{"compound": "WSe2:Ta ([Ta] = 10^20.7 cm⁻³, growth temperature 400 °C, anion share 0)", "method": "r2SCAN", "remark": "an upper limit", "log10 of the compensating charge density in cm⁻³": 12}
{"compound": "WS2:Nb ([Nb] = 10^20.3 cm⁻³, growth temperature 1100 °C, anion share 0.85)", "method": "HSE06 defect energies with mass action", "remark": "an upper limit", "log10 of the compensating charge density in cm⁻³": 12}
{"compound": "germanium containing 10^20.29 gallium atoms per cm³, grown in a 10^−1.5 bar hydrogen atmosphere at 850 °C and then heat-treated at 650 °C", "method": "HSE (25% exact exchange in Si, 33% in Ge) defect energies with mass action", "remark": "an upper limit", "log10 of the compensating charge density in cm⁻³": 12}
{"compound": "diamond (C) synthesized at 1700 °C with boron doping at a level of 10^19.3 cm⁻³", "method": "HSE (25% exact exchange, 33% in cubic BN) defect energies in mass action", "remark": "an upper limit", "log10 of the compensating charge density in cm⁻³": 12}